CaMg(PO4)F (C2/c) by DFT-r2SCAN -> elastic stiffness constant C$_{11}$ 193 GPa, elastic stiffness constant C$_{12}$ 57.2 GPa, elastic stiffness constant C$_{13}$ 47.6 GPa, elastic stiffness constant C$_{22}$ 256 GPa, elastic stiffness constant C$_{23}$ 69.9 GPa, elastic stiffness constant C$_{33}$ 151 GPa
Sr$_{2}$SiN$_{2}$ (Cmce) by DFT-r2SCAN -> elastic stiffness constant C$_{11}$ 115 GPa, elastic stiffness constant C$_{12}$ 44.6 GPa, elastic stiffness constant C$_{13}$ 24.2 GPa, elastic stiffness constant C$_{22}$ 153 GPa, elastic stiffness constant C$_{23}$ 53.2 GPa, elastic stiffness constant C$_{33}$ 134 GPa
Ni$_{5}$Ca$_{2}$B$_{4}$ (C2/m) by DFT-r2SCAN -> elastic stiffness constant C$_{11}$ 283 GPa, elastic stiffness constant C$_{12}$ 89.7 GPa, elastic stiffness constant C$_{13}$ 84.1 GPa, elastic stiffness constant C$_{22}$ 243 GPa, elastic stiffness constant C$_{23}$ 77.9 GPa, elastic stiffness constant C$_{33}$ 232 GPa
C7H9LiO9S (P-1) by r2SCAN+rVV10 -> elastic stiffness constant C$_{11}$ 34.8 GPa, elastic stiffness constant C$_{12}$ 12.9 GPa, elastic stiffness constant C$_{13}$ 15.4 GPa, elastic stiffness constant C$_{22}$ 59.3 GPa, elastic stiffness constant C$_{23}$ 17.0 GPa, elastic stiffness constant C$_{33}$ 79.9 GPa